Simulation summary

| Formula | Case | Method | min. d(Al–Ag), adsorbate Al to surface Ag [Å] |
|---|---|---|---|
| AlMe3 adsorbed on bare Ag(111) | coverage 0.87 per nm², intact | rev-vdW-DF2 | 3.00 |